DFT results

SrCdAsI [No. 166], on the lattice of SrZnAsI by r2SCAN+D3(BJ) → lowest optical-branch frequency at the BZ center (negative for an imaginary mode) 32.90 1/cm
Ba3SrAg4Se6 [Cm], -1% biaxial strain in the (100) plane by hybrid DFT (HSE06) → lowest optical-branch frequency at the BZ center (negative for an imaginary mode) 38.54 1/cm
ZrNi2Si2 [I4/mmm], -1.5% biaxial strain in the (110) plane by HSE12s → lowest optical-branch frequency at the BZ center (negative for an imaginary mode) 172.8 1/cm
Mg2Pb3S3Se2 [R-3m], +2% biaxial strain in the (10-10) plane by hybrid DFT (HSE06) → lowest optical-branch frequency at the BZ center (negative for an imaginary mode) 28.18 1/cm
ordered GeS0.5Te0.5 [No. 8], +1.5% biaxial strain in the (100) plane by SevenNet-l3i5 (machine-learned potential) (remark: doubtful: it relaxed to a cell whose proportions differ from the given one's by over 8%) → lowest optical-branch frequency at the BZ center (negative for an imaginary mode) 48.11 1/cm
MgScPt [No. 107], on the lattice of MgScNi by DFT (r2SCAN) → lowest optical-branch frequency at the BZ center (negative for an imaginary mode) 174.1 1/cm
CaCo2SiGe [No. 107] by SevenNet-l3i5 (machine-learned potential) → lowest optical-branch frequency at the BZ center (negative for an imaginary mode) 156.4 1/cm
In2BNP2 [No. 8] by MACE-MPA-0 (machine-learned potential) → lowest optical-branch frequency at the BZ center (negative for an imaginary mode) 67.36 1/cm
PbRuTeO6 [No. 149], +2% biaxial strain in the (0001) plane, other dimensions held by SevenNet-0 (machine-learned potential) → lowest optical-branch frequency at the BZ center (negative for an imaginary mode) 58.29 1/cm
cubic BaFeO3 [No. 221] by DFT (r2SCAN) (remark: doubtful) → lowest optical-branch frequency at the BZ center (negative for an imaginary mode) 50.96 1/cm
ZrMoN [No. 129], at 12 GPa by hybrid DFT (HSE06) → lowest optical-branch frequency at the BZ center (negative for an imaginary mode) 146.1 1/cm
KAg2YCl6 [No. 148], on the lattice of KAg2BiCl6 by DFT (r2SCAN) → lowest optical-branch frequency at the BZ center (negative for an imaginary mode) 33.67 1/cm, ⟨ε∞⟩ 2.703, orientationally averaged refractive index in the long-wavelength limit 1.644, optical birefringence (extraordinary minus ordinary) -0.174
BaPdO3 [C2/m] by DFT-PBEsol → lowest optical-branch frequency at the BZ center (negative for an imaginary mode) 54.49 1/cm, ⟨ε∞⟩ 5.813, orientationally averaged refractive index in the long-wavelength limit 2.411
AlNbO4 [No. 30], +1.6% uniaxial strain along [100] by DFT-PBEsol → lowest optical-branch frequency at the BZ center (negative for an imaginary mode) 147.7 1/cm
Cd2SnO4 [Pbam], +1.2% biaxial strain in the (100) plane by DFT (r2SCAN) → lowest optical-branch frequency at the BZ center (negative for an imaginary mode) 76.39 1/cm
Mg2HgN2 [No. 12] by DFT-PBEsol → lowest optical-branch frequency at the BZ center (negative for an imaginary mode) 53.54 1/cm